DFT results

[r2SCAN with HSE06's shift] amorphous Sn70Ga16Hf14 oxide (remark: a learned potential made the glass): refractive index at 633 nm = 2.059
[r2SCAN with HSE06's shift] non-crystalline Ga0.5Zn0.5O1.25 (remark: a learned potential made the glass): refractive index at 633 nm = 1.938
[r2SCAN with HSE06's shift] non-crystalline Sn0.33Zn0.29Hf0.19In0.19O1.62 (remark: a learned potential made the glass): refractive index at 633 nm = 2.073
[r2SCAN with HSE06's shift] non-crystalline Ga0.59In0.22Si0.19O1.59 (remark: a learned potential made the glass): refractive index at 633 nm = 1.846